RbCoO2 in #122 by r²SCAN+U -> magnetic moment per atom 0.00 Bohr magnetons per atom
CaPb2TeO6 in #14 by HSE06 -> theoretical bandgap energy 4.17 eV
NbRuAs in #216 by r²SCAN -> theoretical bandgap energy 0.57 eV
LiHg2TiF6 in #2 by r²SCAN+U -> E_form -2.73 eV per atom
ZrBrCl2 in #59 by r²SCAN+rVV10 -> theoretical bandgap energy 0.38 eV
Sc3TiFe2Si4 in Cm by r²SCAN -> cell volume per atom 15.8 Å³ per atom
potassium hexafluorostannate (K2SnF6) in #164 by r²SCAN -> optical dielectric constant calculated with r2SCAN 2.06
Ba2MnUO6 in #225 by r²SCAN -> crystal density 7.29 g/cm^3, E_coh 6.10 eV per atom